DFT results

## α-cristobalite SiO2(101) surface with 2.4 OSi(CH3)3 and 2.4 OH groups per nm², O atom (in CO2; bonded to C) of reacted CO2 (turned into C2H3O2 (with CH3 from the slab, on Si)), coverage 0.61 per nm²
HSE06 ΔSCF on r2SCAN+rVV10 geometries results
remark: its lab check passed, but had no case like this; one of several forms of this termination; other products may be lower
O 1s core-electron binding energy (CEBE) from the adsorbate-free substrate's vacuum level on a scale anchored to one measured line: 537.08 eV
O 1s core-level shift with respect to the substrate line: -0.14 eV